Calculated properties

## gallium and phosphorus co-doped tetragonal-phase Hf0.5Zr0.5O2 (P42/nmc), at 6.25% and 6.25% of cation sites, respectively, stress-free, Hf14Zr14Ga2P2O64 SQS supercell, one configuration
DFT-HSE06 results
remark: not checked against measurements; the tetragonal cell is distorted, and is tetragonal only on average
average ion-clamped dielectric constant ε∞: 4.39

## m-ZrO2 (space group P21/c) with substitutional Al at 3.12% of cation sites and H at 1.56% of anion sites, stress-free, Zr31AlO63H SQS supercell, one configuration
r2SCAN+rVV10 results
remark: not checked against measurements
average ion-clamped dielectric constant ε∞: 4.83

## tetragonal (P42/nmc) phase of HfO2 doped with Y on 12.5% of cation sites, with 3.12% of the O sites vacant for charge compensation, Hf28Y4O62 SQS supercell, one configuration, matched to the polar phase's (111) plane at -2% biaxial strain, own lowest-energy orientation
DFT-r2SCAN results
remark: not checked against measurements; the tetragonal cell is distorted, and is tetragonal only on average
average ion-clamped dielectric constant ε∞: 4.61

## t-phase (P42/nmc) HfO2 with Y and Ce dopants on 6.25% and 3.12% of the cation sites and compensating vacancies on 1.56% of the O sublattice, stress-free, Hf29Y2CeO63 SQS supercell, one configuration
DFT-r2SCAN results
remark: not checked against measurements; the tetragonal cell is distorted, and is tetragonal only on average
average ion-clamped dielectric constant ε∞: 4.73

## tetragonal (P42/nmc) phase of Hf0.5Zr0.5O2 doped with Tb on 18.8% of cation sites, with 4.69% of the O sites vacant for charge compensation, stress-free, Hf13Zr13Tb6O61 SQS supercell, one configuration
DFT (LDA) results
remark: not checked against measurements; the tetragonal cell is distorted, and is tetragonal only on average; nearer to cubic than to tetragonal
average ion-clamped dielectric constant ε∞: 5.18

## Al/W co-substituted Pca2₁ HfO2 (Al on 12.5% of cation sites, W on 6.25% of cation sites), stress-free, Hf26Al4W2O64 SQS supercell, one configuration
DFT (LDA) results
remark: not checked against measurements
average ion-clamped dielectric constant ε∞: 5.22

## Hf0.75Zr0.25O2, tetragonal, S.G. P42/nmc, 3.12% of cation sites occupied by Ti, stress-free, Hf23Zr8TiO64 SQS supercell, one configuration
r2SCAN+rVV10 results
remark: not checked against measurements
average ion-clamped dielectric constant ε∞: 4.89

## Eu-doped m-Hf0.5Zr0.5O2 (P21/c), 12.5 cat% Eu, with 3.12% compensating O vacancies, stress-free, Hf14Zr14Eu4O62 SQS supercell, one configuration
DFT-HSE06 results
remark: not checked against measurements
average ion-clamped dielectric constant ε∞: 4.29

## polar orthorhombic (Pca21) ZrO2 with Sr on 3.12% of the cation sites and Nb on 6.25% of the cation sites, stress-free, one quasi-random Zr29Nb2SrO64 cell
DFT (LDA) results
remark: not checked against measurements
average ion-clamped dielectric constant ε∞: 5.57

## monoclinic (P21/c) Hf0.75Zr0.25O2 with Ge on 3.12% of the cation sites, stress-free, one quasi-random Hf23Zr8GeO64 cell
DFT-r2SCAN results
remark: not checked against measurements
average ion-clamped dielectric constant ε∞: 4.62

## tetragonal (P42/nmc) phase of Hf0.75Zr0.25O2 doped with Mg on 3.12% of cation sites, with 1.56% of the O sites vacant for charge compensation, stress-free, Hf23Zr8MgO63 SQS supercell, one configuration
DFT-HSE06 results
remark: not checked against measurements
average ion-clamped dielectric constant ε∞: 4.46

## tetragonal (P42/nmc) phase of ZrO2 doped with Ho on 6.25% of cation sites, with 1.56% of the O sites vacant for charge compensation, stress-free, Zr30Ho2O63 SQS supercell, one configuration
r2SCAN+rVV10 results
remark: not checked against measurements
average ion-clamped dielectric constant ε∞: 5.05

## monoclinic (P21/c) ZrO2 with N on 3.12% of the anion sites and Cl on 3.12% of the anion sites, stress-free, Zr32O60N2Cl2 cell
DFT-HSE06 results
remark: not checked against measurements
average ion-clamped dielectric constant ε∞: 4.65

## t-phase (P42/nmc) HfO2 with Al and Sc dopants on 3.12% and 3.12% of the cation sites and compensating vacancies on 1.56% of the O sublattice, stress-free, Hf30AlScO63 SQS supercell, one configuration
r2SCAN+rVV10 results
remark: not checked against measurements; the tetragonal cell is distorted, and is tetragonal only on average
average ion-clamped dielectric constant ε∞: 4.65